{"compound": "Ti-doped polar orthorhombic Hf0.5Zr0.5O2 (Pca2₁) with Ti on 6.25% of cation sites", "system": "0 GPa, one Hf15Zr15Ti2O64 quasirandom supercell, lowest of the unconstrained ferroelectric switching paths found, 32 formula units", "method": "r2SCAN+rVV10", "cell volume per cation at the saddle point [Å³]": 33.42, "computed band gap Eg (at the transition state) [eV]": 3.66}